First-principles data

Compound  Space group  Case  Method  Remark  Isotropic ²⁹Si hyperfine coupling a [MHz]  Axial ²⁹Si hyperfine coupling b (A∥ = a + 2b) [MHz]
diamond cubic Si  Fd-3m  Mg on Si's site, charge 0, spin 1, about C3v symmetry, nucleus: Si with 3 Si at 2.32 to 2.33 Å and 1 Mg at 2.61 Å, with the most spin, mean of 3 alike  DD-PBE0 on HSE06 geometries  the isotropic part lacks core polarization  -28.3  -16.5